Simulation summary

[r2SCAN+U] Rb2PuSi3O9 [P6_3/m]: mean atoms-in-molecules (AIM) basin volume for Rb = 27.2 Å³, mean atoms-in-molecules (AIM) basin volume for Pu = 16.3 Å³, mean atoms-in-molecules (AIM) basin volume for Si = 2.8 Å³, mean atoms-in-molecules (AIM) basin volume for O = 17.6 Å³
[r2SCAN+U] Na4Mn2O5 [Fddd]: bulk-to-shear modulus ratio = 1.53, longitudinal wave velocity = 6.79 km s⁻¹, transverse speed of sound = 4.01 km s⁻¹, mean sound speed = 4.44 km s⁻¹, Debye temperature T_D = 579 K, κ_min = 1.6 W m-1 K-1
[r2SCAN] Fe4Rh [C2/m]: maximum ρλ over the transport axes = 11.3 ×10⁻¹⁶ Ω m², spin polarisation of the current = 55 %
[r2SCAN] PdRhGeO6 [P4_2nm]: Curie temp. = 44 K, magnetic ordering temperature in the mean-field approximation = 57 K, Curie-Weiss temperature θ_CW = 57 K, spin wave (SW) bandwidth W_SW = 57 meV, spin wave stiffness D = 129 meV Å², exchange stiffness parameter = 0.57 pJ/m
[r2SCAN] KBaPO4 [Pnma]: electron occupation of the 3p subshell per potassium atom = 6.0, DOS-weighted average of E − E_VBM over occupied K 3p states = -11.72 eV, electron occupation of the 5p subshell per barium atom = 5.9, DOS-weighted average of E − E_VBM over occupied Ba 5p states = -10.16 eV, electron occupation of the 3p subshell per phosphorus atom = 1.1, DOS-weighted average of E − E_VBM over occupied P 3p states = -4.39 eV
[r2SCAN] Ag4Sn [I4/m]: NN Ag–Ag separation = 2.91 angstrom, Ag–Sn nearest-neighbor distance = 2.92 angstrom
[r2SCAN] TaAl4 [I4/m] (remark: elastically unstable): volumetric mass density = 6.00 g/cc
[r2SCAN] Y3PtAg2 [P-3m1]: DOS(E_F) (with SOC) = 0.47 per eV per atom
[r2SCAN] TiCo4Al [F-43m]: volume-normalised absorption cross-section of a small spherical particle in water over 400–700 nm = 12 μm²/μm³, volume-normalised absorption cross-section of a small spherical particle in water over 700–1350 nm = 3.9 μm²/μm³
[r2SCAN] Ba2Pt6GaGe [R-3m]: DOS(E_F) (with SOC) = 0.47 per eV per atom
[r2SCAN] YZr2Cu6 [P6/mmm]: NN Cu–Cu separation = 2.40 angstrom, Zr–Cu nearest-neighbor distance = 2.88 angstrom, Y–Cu nearest-neighbor distance = 2.91 angstrom
[r2SCAN] CaIn2P2 [P6_3/mmc]: modulus of rigidity = 39.7 GPa, E = 97.6 GPa, Poisson's ratio = 0.23, volumetric mass density = 4.44 g/cc, bulk modulus = 60.1 GPa, universal anisotropy factor A_U = 0.06